Simulation summary

Calculations on CuMgKSe₂ (P2/c) (fixed KMgCuS₂ cell) with r²SCAN yield a computed band gap Eg of 2.26 eV.